Calculated properties

Q: What does r2SCAN meta-GGA give for AgCuOS in P21/m?
A: The bulk modulus K is 79 GPa.

Q: What does r2SCAN+rVV10 give for Mn3Rh2Te8 in C2/m?
A: The DOS at EF with SOC is 0.32 per eV per atom.

Task: estimate the r2SCAN meta-GGA result for BaPt2Ga2 in P4/nmm (remark: elastically unstable).
Answer: elastic modulus c11 130 GPa, elastic modulus c12 64.5 GPa, elastic modulus c13 79.2 GPa, elastic modulus c33 113 GPa, elastic modulus c44 34.3 GPa and elastic modulus c66 -1.2 GPa

Q: What does r2SCAN+rVV10 give for orthorhombic tin selenide in Pnma?
A: The elastic modulus c11 is 56.3 GPa, the elastic modulus c12 is 12.1 GPa, the elastic modulus c13 is 17.5 GPa, the elastic modulus c22 is 76.6 GPa, the elastic modulus c23 is 31.7 GPa and the elastic modulus c33 is 34.7 GPa.